1. monoclinic Ge$_4$Si [C2/m, monoclinic], -0.8% isotropic strain within the (100) plane: Tersoff (force field) energy relative to the unstrained structure 1.598 meV atom⁻¹, average in-plane stress (tensile positive) -1.475 GPa
2. tetragonal AgCo$_2$Ni [I4/mmm, tetragonal]: SevenNet-l3i5 (machine-learned potential) C44 90.43 GPa, polycrystalline Poisson's ratio ν (Hill average) 0.340, longitudinal acoustic velocity (polycrystalline average) 5.365 km s⁻¹, transverse acoustic velocity v$_T$ in polycrystalline form 2.645 km s⁻¹, elastic-constant Debye temperature T$_D$ 379.2 K
3. orthorhombic SnS [Pnma, orthorhombic]: GGA-PBEsol formation enthalpy -0.50 eV atom⁻¹; vs measured: formation enthalpy -100 kJ/mol (298 K)
4. hexagonal Tl$_2$VCS [P$\bar{6}$m2, hexagonal]: GGA-PBE (remark: doubtful: it includes the strain energy of another functional's geometry) formation enthalpy 0.30 eV atom⁻¹
5. trigonal MgCdZn$_2$S$_4$ [P3m1, trigonal], +1.5% isotropic strain within the (0001) plane: r²SCAN out-of-plane strain ε$_⊥$ for the (0001) orientation -1.086 %
6. InGe$_2$SbS$_5$, sheet: LAK theoretical lowest direct band-gap energy E$_{dir}$ 1.246 eV
7. rhombohedral MgS$_2$ [R$\bar{3}$m, rhombohedral], relaxed from C2/m: GW (G₀W₀@PBE) theoretical lowest direct band-gap energy E$_{dir}$ 2.431 eV
8. HfPtSe3Te [P3m1], -1% biaxial strain in the (0001) plane: optB88-vdW cell volume per atom 25.6 Å³ per atom